DFT results

## MoHfC₂ [P6₃/mmc, #194]
DFT (r2SCAN) results
near-Fermi-level density of states (DOS, window half-width ≈ 0.2 eV): 0.030 states/eV per atom